{"compound": "TaAl3", "space_group": "I4/mmm", "system": "D022 structure, in biaxial tension in (110), equal strains in the plane, free along its normal", "method": "r2SCAN", "lowest normal-mode frequency of a small supercell at biaxial strain ε = 8% (centre-of-mass translations omitted, negative for an unstable mode) [THz]": 2.25, "lowest normal-mode frequency of a small supercell at biaxial strain ε = 12% (centre-of-mass translations omitted, negative for an unstable mode) [THz]": 1.44}